harmonic transition-state theory on r2SCAN+rVV10//rev-vdW-DF2 gives the reaction MoF* → Mo* + F* on Mo(110) precovered with 10.7 F per nm² (1.12 nm² surface supercell) (remark: the same calculation in rev-vdW-DF2 missed its lab check on clean surfaces' barriers; the layer rearranges into a higher form than its reference, and a lower one may exist; the layer has a lower arrangement that the search missed; the saddle has no imaginary mode on a rigid slab) a base-10 logarithm of the forward reaction rate constant in s⁻¹ at 200 °C of 7.6, a base-10 logarithm of the forward reaction rate constant in s⁻¹ at 300 °C of 8.4, a base-10 logarithm of the forward reaction rate constant in s⁻¹ at 400 °C of 8.9 and a log10 of the reverse rate constant in s⁻¹ at 300 °C, per site at unit coverages of 11.2.
harmonic transition-state theory on r2SCAN+rVV10//rev-vdW-DF2 predicts that the elementary step cyclo[C(CH2)CHCHCHCH]* → cyclo[C(CH2)CCHCHCH]* + H* on ScSi(010) (Sc/Si termination, lattice parameters c < a < b) (remark: the same calculation in rev-vdW-DF2 missed its lab check on barriers) has a base-10 logarithm of the forward reaction rate constant in s⁻¹ at 200 °C of -3.3, a base-10 logarithm of the forward reaction rate constant in s⁻¹ at 300 °C of -0.5, a base-10 logarithm of the forward reaction rate constant in s⁻¹ at 400 °C of 1.5, a log10 of the reverse rate constant in s⁻¹ at 300 °C, per site at unit coverages of 3.4 and a log10 of the reactive sticking coefficient at 300 °C of 0.0.
harmonic transition-state theory on r2SCAN+rVV10//rev-vdW-DF2 predicts that the reaction Ti(C2H4)CpCl2* → TiCpCl2* + C2H4* on Al-terminated Al3Ti(110) (remark: the same calculation in rev-vdW-DF2 missed its lab check on barriers) has a base-10 logarithm of the forward reaction rate constant in s⁻¹ at 200 °C of 9.0, a base-10 logarithm of the forward reaction rate constant in s⁻¹ at 300 °C of 10.0 and a base-10 logarithm of the forward reaction rate constant in s⁻¹ at 400 °C of 10.7.
harmonic transition-state theory on RPBE//rev-vdW-DF2 gives the reaction CCHCCHO* + O* → CCHCCO* + OH* on Ru(10-15) (remark: a much lower path may exist) a common logarithm of the rate constant of the forward reaction in s⁻¹ per site, at 200 °C and unit coverages of -7.2, a common logarithm of the rate constant of the forward reaction in s⁻¹ per site, at 300 °C and unit coverages of -3.6, a common logarithm of the rate constant of the forward reaction in s⁻¹ per site, at 400 °C and unit coverages of -1.0 and a log10 of the reverse rate constant in s⁻¹ at 300 °C, per site at unit coverages of -0.6.